Computed values

Task: estimate the MACE-MPA-0 (machine-learned potential) result for AsBiMgSn2 [Cmc21, no. 36].
Answer: volume 28.1 Å³ per atom

Task: estimate the BEEF-vdW result for ordered MoS0.5Te1.5 [P-3m1, no. 164] (-2% (0001) biaxial strain).
Answer: E_strained − E_unstrained 10.45 meV/atom and ⟨σ_∥⟩ (tension positive) -3.357 GPa

Task: estimate the rVV10 result for F6O2Rh [P-1, no. 2] (2 GPa).
Answer: magnetic moment per atom 0.11 μ_B/atom

Task: estimate the LDA result for Ag2Zn2AlGaTe6 [P1] (remark: doubtful: it includes the strain energy of another functional's geometry).
Answer: E_form -0.26 eV atom⁻¹

Task: estimate the SevenNet-0 (machine-learned potential) result for FH3Tl4 [I4/mmm, no. 139] (remark: doubtful: it relaxed to a cell whose proportions differ from the given one's by over 8%; without LO-TO splitting).
Answer: highest optical phonon frequency at Γ 156 cm-1

Q: What does r²SCAN give for GaSbSi [P-3m1, no. 164]?
A: The ρ is 4.719 g cm⁻³, the avg. NN distance r_NN is 2.507 Å, the a-axis length is 4.160 Å, the lattice constant c is 10.31 Å and the avg. NN distance at the Si site (4 neighbors) is 2.517 Å.

Task: estimate the OFR2 result for Mo3Ru4Ti [P-6m2, no. 187].
Answer: calculated energy gap 0.00 eV

Task: estimate the PBEsol result for CaMgPH [R-3m].
Answer: volume 18.1 Å³ per atom

Q: What does Stillinger-Weber (force field) give for ordered HgSe0.4Te0.6 [R3m, no. 160]?
A: The G_VRH is 15.73 GPa, the Young's modulus (Voigt–Reuss–Hill average) is 42.32 GPa, the C11 is 68.72 GPa, the C12 is 35.48 GPa, the C13 is 32.76 GPa and the C33 is 71.12 GPa.

Q: What does PBEsol give for As2Cs2Na3Rb [R-3m, no. 166]?
A: The volume is 38.7 Å³ per atom.

Q: What does r²SCAN give for As2SSeTe [P2/m, no. 10] (remark: doubtful)?
A: The hole conductivity effective mass (directional harmonic mean) is 0.380 m0.

Task: estimate the r²SCAN result for Mg3ZnSe4 [P-43m].
Answer: lattice thermal conductivity (κ_xx + κ_yy + κ_zz)/3 at 300 K 16.11 W m⁻¹ K⁻¹ and direction-averaged lattice contribution to the thermal conductivity at 300 K with every element isotopically pure 17.22 W m⁻¹ K⁻¹